Computed values

AsB3O6 in C2, +3% uniaxial strain along [001] by r²SCAN -> distance from arsenic to the furthest atom in its first coordination sphere 1.766 angstrom, mean transverse normal strain -0.045 %
As3N5 in Imm2, -1.2% biaxial strain in the (100) plane by r²SCAN -> distance from arsenic to the furthest atom in its first coordination sphere 1.882 angstrom, relative change in the (100) interplanar spacing 0.101 %